Within LDA, Co₉PtNi₂ in P4/mmm is found to have a DOS within ~0.4 eV of E_F of 1.161 states/eV per atom, a spin polarization near E_F of -55.99 % and a largest local magnetic moment (spin contribution) of 1.646 μ_B.